First-principles data

When a 2D sheet of Al2 Se1 Te1 is calculated with DFT (PBEsol), the electron affinity is 3.77 eV. When the Cd1 H2 (111) surface (Fm3̄m) (t_film = 17.5 Å) is calculated with HSE06 hybrid DFT (remark: doubtful: the cells may differ in a second way, such as a distortion that only some of them made, so their differences needn't come from the stated change), the work function is 3.52 eV.